Calculations on Bi2FeAlO6 (bismuth iron aluminum oxide) [No. 146] with LAK (remark: doubtful: it includes the strain energy of another functional's geometry) yield a ΔH_f of -1.9 eV atom⁻¹.
With GGA-PBEsol, we obtain for a neutral C interstitial in WC-type NbN [P-6m2] (36-atom cell) a greatest distance moved by any host atom of 0.811 angstrom.
With r²SCAN, we obtain for a neutral aluminum vacancy (VAl) (next to 4 As) in Al3PAs2 [No. 119] (30 atoms per supercell) a mean outward relaxation of the nearest neighbours around the defect of -0.069 angstrom and a greatest distance moved by any host atom of 0.071 angstrom.
With DFT-LDA, we obtain for a neutral indium vacancy (VIn) in InBP2 [No. 160] (28 atoms per supercell) a mean outward relaxation of the nearest neighbours around the defect of -0.406 angstrom and a greatest distance moved by any host atom of 0.595 angstrom.